Simulation summary

Crystal, Space group, Case, Method, Remark, Result
4H-SiC, P6_3mc, "S_C–Ti_Si center, 4H polytype, charge +1, spin 1/2, on the quasi-cubic site of C and the quasi-cubic site of Si, about Cs symmetry, nucleus: C with 4 Si at 1.87 to 1.89 Å, 4.05 Å from the atom with the most spin, mean of 2 alike", HSE06 hybrid DFT, not fully relaxed, A_iso(¹³C) 12.5 MHz; axial component b of the carbon-13 hyperfine tensor (A∥ = a + 2b) 0.96 MHz; site spin magnetisation (Voronoi-cell integration) 0.009 electrons; s-projected spin magnetization within the atom's PAW sphere 0.002 electrons; atomic p spin population ρ_p (PAW sphere) 0.004 electrons
cubic diamond (C), -, "B_C–B_C center, charge -1, spin 1/2, about D3d symmetry, nucleus: C with 4 C at 1.54 to 1.55 Å, 2.85 Å from the atom with the most spin, mean of 6 alike", r²SCAN on HSE06 geometries, in a test radical the isotropic part was over 25% off the all-electron value, A_iso(¹³C) -2.22 MHz; axial component b of the carbon-13 hyperfine tensor (A∥ = a + 2b) 0.34 MHz